DFT results

MgSe (Cmmm); r2SCAN; ε∞ (r2SCAN): 5.44; vs expt.: MgSe (rock-salt, Fm-3m): electronic permittivity 5.95